| formula | symmetry | case | theory | result | experiment |
|---|---|---|---|---|---|
| ordered Cd0.5Zn0.5CN2 | P-4m2 | - | r²SCAN+rVV10 | mean atomic volume 14.4 A^3/atom | - |
| V3B7 | C2/m | - | r²SCAN | mean atomic volume 8.0 A^3/atom | - |
| 2H-aluminum nitride | - | - | DD-RSH-CAM | calculated energy band gap 6.47 eV | band gap = 6.1 eV (direct) |
| Zr3NiRuRhIn3 | P-6 | - | r²SCAN | calculated energy band gap 0.00 eV | - |
| ordered PtTe0.25Se0.75 | R3m | - | vdW-DF3-opt2 | net magnetic moment μ 0.00 Bohr magnetons per atom | - |
| hydronium nitrate | R3c | - | r²SCAN+rVV10 | shear modulus G 11 GPa; Young's modulus of elasticity 27 GPa | - |
| CuNiO2 | Cmmm | - | r²SCAN+U | density 6.85 g/cc; E_compound − E_competing phases 106 meV per atom | - |
| ruthenium tetraphosphide | P41212 | (112) face | r²SCAN | surface energy γ 1.26 J m-2 | - |
| LiSc3O3 | Pm-3m | - | r²SCAN | density 3.76 g/cc; E_compound − E_competing phases 118 meV per atom; cohesive energy of the solid 5.82 eV/atom; density of states at the Fermi level 0.49 per eV per atom | - |
| Nd6YGa | P4/mmm | - | r²SCAN | shear modulus G 22 GPa; Young's modulus of elasticity 56 GPa | - |
| Sc3Te2Se | I4/mmm | - | r²SCAN+rVV10 | mean atomic volume 23.6 A^3/atom | - |
| BaNb2O4 | Pmmn | - | r²SCAN+rVV10 | density 6.48 g/cc; E_compound − E_competing phases 54 meV per atom; cohesive energy of the solid 6.78 eV/atom | - |